compound & space group & theory & enthalpy of formation [eV atom⁻¹] \\
\hline
KInO2 & Fd-3m, no. 227 & r²SCAN & -1.74 \\
chalcopyrite Ga2AsP & I-42d, no. 122 & r²SCAN & -0.49 \\
AuZrN2 & P6_3/mmc, no. 194 & GGA-PBE & -0.42 \\
PrB2C2 & I4/mcm, no. 140 & r²SCAN & -0.48 \\